Computed values

## Ti2VSi2 (P4/mbm)
SCAN+rVV10 results
computed bandgap: 0.00 eV

## orthorhombic Fe6NiPt5 (Immm), +2% (100) biaxial strain
DFT (PBEsol) results
cell parameter a: 3.652 Å
unit-cell parameter b: 7.566 Å
c-axis length: 11.47 Å
crystal density: 14.35 g/cm^3
average nearest-neighbour interatomic distance: 2.612 Å
shortest Pt–X distance (X in the first shell): 2.579 Å

## GaAl4BP6 (Cm), +1% uniaxial strain along [010]
MS2 results
computed minimum direct band gap: 1.583 eV

## hexagonal AuBiSr (P-6m2)
DFT (r2SCAN) results
heat of formation: -0.80 eV atom⁻¹

## hexagonal AgGaTi (P6_3/mmc), +1.5% (0001) biaxial strain, out-of-plane dimension fixed
DFT (r2SCAN) results
average nearest-neighbour interatomic distance: 2.691 Å
shortest Ag–X distance (X in the first shell): 2.593 Å
first-shell Ag bond distance (max.): 2.967 Å

## tetragonal Ba2GaNbO6 (P4/mmm)
DD-RSH-CAM results
computed minimum direct band gap: 3.478 eV

## monoclinic Mo2V7 (C2/m), +2.25% (100) biaxial strain
PET-MAD-S 1.6 (machine-learned potential) results
V/N: 14.3 Å3/atom

## cubic Br6CsKW (F-43m)
DFT (PBEsol) results
polycrystalline longitudinal elastic wave velocity vl: 2.181 km/s
speed of sound (shear waves, polycrystal): 1.195 km/s
elastic Debye temperature θD: 126.0 K

## cubic IrMn3 (Pm-3m)
PBEsol+DMFT results
highest long-lived on-site d-electron moment in the paramagnetic (PM) phase: 3.744 μB
largest instantaneous d-electron local moment: 3.875 μB

## Ca2Mo2NO5 (P4/mmm)
DFT (PBEsol) results
elastic constant C33: 408.6 GPa
elastic constant C44: 61.17 GPa
VRH Poisson's ratio: 0.317
polycrystalline longitudinal elastic wave velocity vl: 7.973 km/s
speed of sound (shear waves, polycrystal): 4.130 km/s
elastic Debye temperature θD: 602.5 K

## LaPt2P (Cmmm)
DFT (r2SCAN) results
V/N: 19.6 Å3/atom

## orthorhombic MgNOY (Pca2_1)
DFT (r2SCAN) results
arithmetic mean of the Voigt and Reuss shear moduli: 82.31 GPa
Hill-averaged Young's modulus: 202.7 GPa
VRH Poisson's ratio: 0.231
polycrystalline longitudinal elastic wave velocity vl: 7.155 km/s
speed of sound (shear waves, polycrystal): 4.231 km/s